Computed values

We ran rVV10 on C₄H₁₀Cl₂N₁₀Zn (space group C2/c) (external pressure of 8 GPa) (remark: doubtful) and found that its mean electron effective mass is 6.90 m_e.
We ran DFT (PBEsol) on Mg₂PbSnSe₄ (space group Pmm2) and found that its mean electron effective mass is 0.18 m_e.
We ran r²SCAN+D3(BJ) on C₁₄H₄S₁₂ (space group P1̄) (uniaxially strained by +3% along [010]) (remark: doubtful: the cells may differ in a second way, such as a distortion that only some of them made, so their differences needn't come from the stated change) and found that its mean electron effective mass is 2.46 m_e.
When Mg3N2 (space group P-3m1) (-3% biaxial strain in the (11-20) plane) is calculated with optB88-vdW, the mean electron effective mass is 0.19 m_e.
We ran WC on AgHF₂ (space group P6₃/mmc) ((0001) in-plane biaxial strain of +2.4%) and found that its mean electron effective mass is 0.59 m_e.
When BI3 (space group P63/m) is calculated with TASK (remark: doubtful), the mean electron effective mass is 2.81 m_e.
We ran HSE06+D3 on SO₂ (space group Aea2) (uniaxially strained by +2% along [010]) and found that its mean electron effective mass is 2.85 m_e.
We ran hybrid DFT (HSE06) on Be2Zn5S7 (space group R3m) (+2% biaxial strain in the (0001) plane) and found that its mean electron effective mass is 0.25 m_e.
We ran DFT (r2SCAN) on Hg₂SnGeP₄ (space group I4̄) (remark: doubtful: the gap is so narrow that the bands may be inverted) and found that its mean electron effective mass is 0.02 m_e.
We ran DFT (PBEsol) on NaCuZrO3 (space group Cmcm) and found that its mean electron effective mass is 0.99 m_e.
When MgCd4SSe4 (space group R3m) is calculated with DFT (r2SCAN), the mean electron effective mass is 0.13 m_e.
We ran GLLB-SC on GeH₃Cl (space group Cmc2₁) (external pressure of 3 GPa) and found that its mean electron effective mass is 0.55 m_e.
When AlBN2 (space group P-4m2) (-3% biaxial strain in the (110) plane) is calculated with WC, the mean electron effective mass is 0.40 m_e.
When CTe2 (space group P42/mnm) is calculated with vdW-DF-cx, the mean electron effective mass is 0.53 m_e.
We ran r²SCAN+rVV10 on In₂PbCl₂Br₂ (space group C2/m) ((001) in-plane biaxial strain of +1.2%) and found that its mean electron effective mass is 0.57 m_e.
We ran DFT (LDA) on MgZn₃S₃Te (space group P3m1) and found that its mean electron effective mass is 0.15 m_e.
When CS₂ (space group P4₂/mnm) (external pressure of 0.5 GPa) is calculated with TM (remark: doubtful), the mean electron effective mass is 1.07 m_e.
When Rb3NaS2 (space group P-4m2) is calculated with DFT (r2SCAN), the mean electron effective mass is 0.35 m_e.
We ran DFT (LDA) on C8H9NOS (space group P-1) (at 1.5 GPa) (remark: doubtful) and found that its mean electron effective mass is 2.81 m_e.
When Pb2CdZnO2S2 (space group P3m1) is calculated with DFT (LDA) (remark: doubtful), the mean electron effective mass is 0.34 m_e.
We ran DFT (PBEsol) on SrGeSe₂ (space group Pmc2₁) and found that its mean electron effective mass is 0.24 m_e.
We ran DFT (PBEsol) on Be8CoIrAl2 (space group P-4m2) (remark: doubtful) and found that its mean electron effective mass is 0.38 m_e.
When YbAsO₄ (space group I4₁/amd) is calculated with MS0, the mean electron effective mass is 0.42 m_e.
We ran r²SCAN+D3(BJ) on Ag₂SnCl₆ (space group R3̄) ((0001) in-plane biaxial strain of -2%) and found that its mean electron effective mass is 0.60 m_e.
When Rb₂SiH₆ (space group Fm3̄m) is calculated with mTASK, the mean electron effective mass is 0.48 m_e.
We ran DFT (r2SCAN) on Rb₂KAg₃Sb₂ (space group R3̄m) ((101̄0) in-plane biaxial strain of -1%) and found that its mean electron effective mass is 0.35 m_e.
We ran DFT (PBEsol) on CdZnSe₂ (space group P3m1) and found that its mean electron effective mass is 0.07 m_e.
We ran DFT (PBEsol) on InAl₂Ga₂Sb₅ (space group Cc) and found that its mean electron effective mass is 0.03 m_e.
We ran r²SCAN+rVV10 on CdAl2O4 (space group Imma) and found that its mean electron effective mass is 0.31 m_e.
When NiHgC₆N₆ (space group Fm3̄m) is calculated with DFT (r2SCAN), the mean electron effective mass is 1.50 m_e.
When C₁₁H₂₀N₂O₃ (space group P1) is calculated with r²SCAN+D3(BJ) (remark: doubtful), the mean electron effective mass is 4.28 m_e.
We ran rSCAN on MgZnO2 (space group P3m1) (-1.5% uniaxial strain along [11-20]) and found that its mean electron effective mass is 0.28 m_e.